First-principles data

## Co4Fe4PdPt3Ni4 in C2/m
HSE06 hybrid DFT results
remark: doubtful: it includes the strain energy of another functional's geometry
CoFePdNi–CoFePtNi mixing energy (P2/m endmembers as reference): -13.84 meV per atom

## Co2Fe2PdPtNi2 in P2/m, #10
HSE06 hybrid DFT results
remark: doubtful: it includes the strain energy of another functional's geometry
CoFePdNi–CoFePtNi mixing energy (P2/m endmembers as reference): -0.906 meV per atom